compound & symmetry & theory & result \\
\hline
BaCuSi$_{2}$As$_{3}$ & P2$_{1}$/m & HSE06 hybrid DFT & calculated min. direct gap 1.44 eV \\
RbBaLuF$_{6}$ & P312 & r2SCAN meta-GGA & optical dielectric constant 2.04; frequency of the lowest Γ-point optical mode -41 cm^-1; ω$_{max}$(Γ) with LO–TO splitting 478 cm^-1 \\
RaIr$_{2}$Si$_{2}$ & I4/mmm & r2SCAN meta-GGA & electron-phonon resistivity at 300 K 22 μΩ·cm \\
InNbO$_{3}$ & R$\bar{3}$ & r²SCAN+rVV10 & net magnetization 0.0 μB per atom \\
L12 NbRu3 & Pm-3m & derived from r²SCAN and from Eliashberg theory (on PBEsol's linear response) & μ₀H_c(0 K) 114 mT \\
Li4ZnSb2 & R3m & HSE06 hybrid DFT & calculated min. direct gap 0.94 eV \\
RbNaTe & P4/nmm & the Wannier-Mott model (on r²SCAN's masses and permittivity) & a$_{exc}$ (Wannier-Mott) 11.0 Å; exciton binding energy E$_{b}$ (Wannier–Mott model) 0.167 eV \\
LiNb$_{3}$In$_{2}$ & P4/mmm & r2SCAN meta-GGA & atomic volume 19 Å³ per atom \\